| formula | system | functional | remark | result |
|---|---|---|---|---|
| (2×1) Si(100) with one chlorine atom chemisorbed on each atom of the surface dimers | etch step (*Si)2(*SiCl)Si• + CF4(g) → (*Si)2(*SiCl)SiF + CF3(g) (the dangling bond taking F from CF4), simulation cell of 1.18 nm² | HSE06-D3(BJ)//r²SCAN+rVV10 with a ωB97M-V cluster correction | r2SCAN+rVV10 missed its lab check on barriers; semilocal DFT tends to lower or remove radicals' barriers | activation barrier (from the adsorbed state) 1.52 eV; transition-state energy (relative to the separated reactants) 1.40 eV; reverse barrier (from the adsorbed products) 1.67 eV; overall barrier (largest rise from any state to a later one, desorption included) 1.52 eV |
| a-SiO2 with a surface OH coverage of 4.1 per nm² | reaction O-H* + SiMe2(C2H4CF3)(NMe2) → O-SiMe2(C2H4CF3)* + HNMe2 (SiMe2(C2H4CF3)(NMe2) = (dimethylamino)dimethyl(3,3,3-trifluoropropyl)silane), A = 1.45 nm² per cell | optB88-vdW//r²SCAN+rVV10 | r2SCAN+rVV10 missed its lab check on barriers; one patch of a glass that a learned potential made; the saddle may be that of another motion; the slab has a lower form | activation barrier (from the adsorbed state) 0.58 eV; transition-state energy (relative to the separated reactants) -0.81 eV |